Within PBEsol, AgRh2Zr in P4/mmm is found to have a volume of 16 Å³/atom. ScZn2BiO6 in R3 was studied in r2SCAN (remark: doubtful), where its hole mass (harmonic mean over directions) equals 3.463 m_e. Within optB88-vdW, blue gold (In2Au) (+1.5% uniaxial deformation along [110]) is found to have a density of states within about 0.2 eV of the Fermi level of 0.352 states/eV per atom, a mean Fermi velocity of 11.88 10⁵ m/s, an energy relative to the unstrained cell of 0.838 meV/atom and a uniaxial stress, positive in tension of 0.735 GPa. kesterite-type SnZnCu2Se4 (+1% biaxial strain in (100), no Poisson relaxation) was studied in r2SCAN+rVV10, where its energy relative to the unstrained cell equals 2.017 meV/atom and its mean in-plane stress, positive in tension equals 1.389 GPa. Within PBEsol, ZnSr2AsSb in P21/m is found to have a bulk modulus of 34 GPa. Within HSE06, Cd2Pb2SeS3 in C2 (on the lattice of Cd2Hg2SeS3) (remark: without LO-TO splitting) is found to have a highest zone-center phonon frequency of 343 cm-1. Within PBEsol, ordered Si0.5Ge0.25Sn0.25 in P3m1 is found to have a mean Fermi velocity of 3.798 10⁵ m/s. Within r2SCAN, Ti4InC2Se in P-6m2 is found to have a phonon-limited resistivity at 300 K of 18 μΩ cm. TiSr2O3F2 in P4/nmm was studied in PBEsol, where its volume equals 14 Å³/atom. GaBaGeF in P4/nmm was studied in LDA, where its formation energy equals -1.8 eV/atom. MgTe in P42/mnm was studied in PET-MAD-S 1.6+D3(BJ) (machine-learned potential), where its lowest optical phonon at the zone centre (negative if imaginary) equals 17.98 cm⁻¹. Within PBEsol, ordered Co4Si0.5Ge0.5 in P4/m is found to have a formation energy of -0.2 eV/atom. Within DD-PBE0, AlNaAsH in P63mc (+2% uniaxial deformation along [11-20]) is found to have a computed band gap of 2.8 eV. Sc2LaH3At6 in Cm was studied in HSE06+D3(BJ) (remark: without LO-TO splitting), where its highest zone-center phonon frequency equals 1000 cm-1. Within r2SCAN, Ru6Hf2B in Fm-3m is found to have an electron-phonon coupling constant λ of 0.991 and an electrons' mean free path at 300 K of 3.010 nm. Within HSE06+D3, BiF3 in Cmcm is found to have a computed band gap of 6.4 eV. AlCd2LiSe4 in I-4 (P = 8 GPa) was studied in r2SCAN, where its volume equals 23 Å³/atom. Sn4Ge3PbSi2 in R3m was studied in PBEsol+SOC, where its density of states within about 0.4 eV of the Fermi level equals 0.143 states/eV per atom. Within r2SCAN, AuLaSeTe in R-3m is found to have a volume of 30 Å³/atom. Within PBEsol, Ga2ScLa in Cmmm (remark: doubtful: it relaxed to a cell whose proportions differ from the given one's by over 8%) is found to have a volume of 22 Å³/atom. Ti2ZrScP2 in I4mm was studied in r2SCAN, where its volume equals 17 Å³/atom. Within r2SCAN, anti-CdI2-type Ta2C is found to have a density of states within about 0.2 eV of the Fermi level of 0.232 states/eV per atom, a Drude plasma energy (mean over directions) of 3.806 eV, a Drude plasma energy (in the basal plane) of 3.662 eV, a Drude plasma energy (along c) of 4.079 eV, a resistivity times mean free path, ρλ (mean over directions) of 22.46 10⁻¹⁶ Ω m² and a resistivity times mean free path, ρλ (in the basal plane) of 24.10 10⁻¹⁶ Ω m². Sb3AlN3As in Pm was studied in PET-MAD-S 1.6 (machine-learned potential), where its shear modulus (Hill average) equals 15.72 GPa, its Young's modulus (Hill average) equals 42.12 GPa, its Poisson's ratio (Hill average) equals 0.340, its longitudinal speed of sound in a polycrystal equals 3.443 km/s, its transverse speed of sound in a polycrystal equals 1.695 km/s and its elastic Debye temperature equals 211.2 K. Within PBEsol, InCaSeS in R3m is found to have an elastic constant C13 of 40.34 GPa, an elastic constant C33 of 99.51 GPa, an elastic constant C44 of 36.88 GPa, a Poisson's ratio (Hill average) of 0.289, a longitudinal speed of sound in a polycrystal of 4.376 km/s and a transverse speed of sound in a polycrystal of 2.385 km/s.